Calculated properties

Calculations on Na2InRhSe4 (P2/m) with PET-OMat-S (machine-learned potential) yield an energy of mixing from NaRhSe2 and NaInSe2 in the R-3m structure of 16.34 meV/atom.
Calculations on Na4In3RhSe8 (R-3m) with DFT (r2SCAN) yield an energy of mixing from NaRhSe2 and NaInSe2 in the R-3m structure of 12.48 meV/atom.